Simulation summary

C15 Laves phase TaV₂ by revTPSS → magnetization M 0.00 Bohr magnetons per atom
hexagonal Ni₂P by r2SCANh → magnetization M 0.00 Bohr magnetons per atom
perovskite KNiF3 (Pm-3m) by revPBE+D3 (remark: in its own antiferromagnetic order) → magnetization M 0.00 Bohr magnetons per atom
half-Heusler TiCoSn by r2SCAN+rVV10 (remark: in its own antiferromagnetic order) → magnetization M 0.00 Bohr magnetons per atom [observed: saturation moment per atom = 0.119 μB (C1_b half-Heusler)]